First-principles data

Crystal, Symmetry, Case, Method, Remark, Result
gas-phase reaction HfCpCl3 + Si(OH)(OSiH3)3 → Hf(OSi(OSiH3)3)Cl3 + CpH, -, second reactant: a molecular model of a lone silanol; surface modeled: silica, ωB97M-V//ωB97X-D3(BJ), "another of the model's groups binds in the highest saddle, which may lie too low", Eckart κ(T) for the highest transition state at T = 100 °C 3.2; Eckart κ(T) for the highest transition state at T = 200 °C 2; Eckart κ(T) for the highest transition state at T = 300 °C 1.6; Eckart κ(T) for the highest transition state at T = 400 °C 1.4
ScSi, Cmcm, "randomly placed Sc vacancies, 6.2 per 100 lattice sites, or 12% of the Sc sites", r2SCAN on PBEsol geometries, -, rough proportion of the projected density of states (PDOS) at the Fermi energy due to scandium 87 %; rough proportion of the projected density of states (PDOS) at the Fermi energy due to silicon 13 %
Ru in place of one Si atom 4.4 Å below the Si-terminated C54-TiSi2(111) surface, -, axes a < b < c, rev-vdW-DF2, this method missed its lab check on pure metals; the clean surface is partly reconstructed, "substitutional formation energy E_form (Ru supplied by solid ruthenium, Si removed to solid silicon) 1.10 eV"
hydroxylated m-ZrO2(-111) with 4.5 bridging OH/nm², -, "reaction O-H* + HfCp(NMe2)3 → O-Hf(NMe2)3* + CpH (HfCp(NMe2)3 = (cyclopentadienyl)tris(dimethylamido)hafnium), 1.33 nm² cell, gas at 10 Pa", transition-state theory on ωB97M-V//r2SCAN+rVV10, "r2SCAN+rVV10 missed its lab check on sticking probabilities; a lower, reacted state exists; includes a rearrangement of the surface; other bonds change too; with estimated vibrations", log10[k(250 °C)/s⁻¹] for the adsorbed precursor state reacting 6.9